DFT results

Task: estimate the r2SCAN+rVV10 result for a GaSe/HfSSe van der Waals heterostructure with GaSe below and HfSSe above, AbbA BcA stacked, HfSSe sequence S-Hf-Se from the bottom (site letters run upward, cations lowercase and anions uppercase, layers constrained to equal in-plane lattice constants) (remark: not checked against measurements).
Answer: valence band maximum with respect to the top-side vacuum level, at 0.17 of the Γ→K distance -6.081 eV, projected weight of the highest-energy valence band state on layer 1 from the bottom 88 %, projected weight of the highest-energy valence band state on layer 2 from the bottom 12 %, conduction band minimum at M relative to the top vacuum level -5.010 eV, layer 1 character of the conduction-band minimum (bottom layer = 1) 1 % and layer 2 character of the conduction-band minimum (bottom layer = 1) 99 %

Q: What does harmonic transition-state theory on r2SCAN+rVV10//rev-vdW-DF2 give for bond scission in AlH(CH3)2* to give AlH(CH3)* and CH3* on Al-terminated Al3Ta(110) with a pre-existing I adlayer of 5.7 atoms per nm² (supercell area of 1.4 nm²) (remark: the same calculation in rev-vdW-DF2 missed its lab check on clean surfaces' barriers; the layer rearranges into a higher form than its reference, and a lower one may exist; an adsorbed state may be short-lived; only an estimate, as no saddle converged; further bonds break past the saddle)?
A: The log10 k_b (s⁻¹ per site, unit coverages) at 300 °C is 12.3.

Q: What does r²SCAN give for GaAs (space group F-43m) doped with 3.4×10²⁰ cm⁻³ Hg occupying 1.56% of the Ga sublattice (neutral dopants in a periodic supercell, undoped r2SCAN lattice parameters, without SOC) (remark: the same calculation in HSE06 missed its lab check)?
A: The shift of the absorption onset to higher energy on adding as many holes to the rigid bands of the undoped host is 0.284 eV, the hole optical mass from rigid-band filling of the pure host to the same carrier concentration is 0.396 m_e and the unscreened Drude plasma frequency of the pure host with equivalent rigid-band hole doping is 1.09 eV.

Task: estimate the RPBE result for diffusion of the pair of substitutional Mn and a vacancy on Ru sites along the Σ5 (310)[001] symmetric tilt grain boundary in CsCl-type RuAl (remark: not checked against measurements).
Answer: E_seg relative to the same defect in bulk RuAl (negative = bound) -0.99 eV

Q: What does HSE give for the Ge-Na pair (Ge_Si–Na_i) in α-quartz silicon dioxide (total spin moment of 1 μB in the 0 charge state and 0 μB in the -1 charge state, with a metastable structure in the 0 charge state) (remark: it has rearranged away from the named sites; one charge is never the lowest (negative U))?
A: The acceptor ionization energy (0/1−) is 4.01 eV and the acceptor level (0/1−) below E_c is 3.82 eV.

Task: estimate the PBEsol on r2SCAN geometries result for Nb in an interstitial position (Nb_i) in trigonal ditantalum carbide in P-3m1, trigonal (remark: not checked against measurements; a lower, disordered structure isn't counted).
Answer: heat of solution of Nb from bulk niobium 7.86 eV

Task: estimate the PBEsol on r2SCAN geometries result for Sn interstitial in a-TaB2 (relaxed from the largest voids, site-averaged) (remark: the same calculation in r2SCAN missed its lab check; a learned potential made the glass; other atoms move most in some hops; single hops understate the barrier to diffusion).
Answer: minimum migration energy for one hop 2.66 eV and insertion energy at the transition state of the easiest hop, with respect to bulk Sn 6.17 eV

Q: What does HSE06 ΔSCF on r2SCAN+rVV10 geometries give for an F atom (in F5W; bonded to W; one of 3 alike) of reacted WF6 (split into F5W (on Al and O) and F (on Al)) on bare amorphous Al2O3 (coverage 0.90 per nm²) (remark: not checked against measurements; one small patch, and a learned potential made the glass; other products may be lower; less sure, as electrons probably drifted into a level that the hole pulls down)?
A: The F 1s XPS chemical shift referenced to the F atom bonded to W in the free WF6 molecule is -1.40 eV.

Q: What does GGA-PBEsol give for silver impurity at the CSL Σ9 (221)[1-10] symmetric tilt boundary in fcc rhodium (1 solute atom per 0.87 nm²) (remark: only its sign in r2SCAN was checked against measurements)?
A: The solute-induced change in the work of separation per solute atom in the Rice-Wang model, lowest-energy site on either fracture surface (negative = embrittling) is -1.14 eV.

Task: estimate the ωB97M-V/SMD//B3LYP-D4 with 12 explicit outer waters result for the aqueous equilibrium [In(C10H13N2O8)(H2O)] + H2O ⇌ [In(C10H12N2O8)(H2O)2]⁻ + H⁺ (ligand, in any protonation state: ethylenediaminetetraacetate) (remark: this method missed its lab check; the method's mean absolute error on like measurements is 1.6 log units).
Answer: dissociation constant (pKa, 25 °C) 1.7 and Δ_rG° at 25 °C 9.8 kJ mol⁻¹

Q: What does r2SCAN+rVV10//rev-vdW-DF2 give for MoI4 adsorbed on Mo(110) already carrying 10.7 Si adatoms per square nanometre (supercell area of 1.12 nm²) (remark: the same calculation in rev-vdW-DF2 missed its lab check on clean surfaces; an adsorbed state may be short-lived)?
A: The E_ads (negative if bound) is -3.14 eV.

Q: What does LAK ΔSCF on r2SCAN geometries give for an O atom (neighbours Ga at 1.83 Å (which has 4 O), Ga at 1.93 Å (5 O), In at 2.30 Å (5 O), In at 2.58 Å (7 O)) in amorphous In-Ga-Zn-O (In:Ga:Zn = 2:1:2) (defect-free, melt-quenched sample 5) (remark: not checked against measurements; a learned potential made the glass)?
A: The O 1s binding energy relative to the average for oxygen in the defect-free film is 0.41 eV.

Q: What does PBEsol on r2SCAN geometries give for the recoil ejection of Si from the surface of fully OH-terminated Si(111) surface (θ = 0° kick along the outward normal to Si, anchored by 4 Si-Si bonds, 2.92 Å below the highest atom, 1.15 nm² cell, 0 K) (remark: the same calculation in r2SCAN missed its lab check on differences between elements' cohesive energies)?
A: The single-point removal energy of neutral Si with no geometry optimization is 8.94 eV.

Q: What does GGA-PBEsol give for Cl randomly substituted for Si in orthorhombic nickel monosilicide in Pnma, orthorhombic (Si-site fraction 12%, overall site fraction 6.2/100)?
A: The DOS at E_F is 0.35 states/(eV atom).

Q: What does PBEsol + Kubo-Greenwood give for F randomly substituted for N in trigonal tantalum heminitride in P-3m1, trigonal (mean over directions with stationary atoms, defect-to-lattice-site ratio 3.0:100, or 9% of the nitrogen positions) (remark: many defects may have changed form on relaxing)?
A: The residual electrical resistivity is 64.9 μΩ cm and the specific residual resistivity of the defects ρ_0/c is 21 μΩ cm per % of sites.

Q: What does r2SCAN-D4//ωB97X-D3(BJ) give for gas-phase ligand exchange between Al(C2H5)F2 and Zn(C2H5)2 to form Al(C2H5)2F and Zn(C2H5)F (remark: not checked against measurements)?
A: The ΔH of reaction at 298 K is 74.9 kJ mol⁻¹.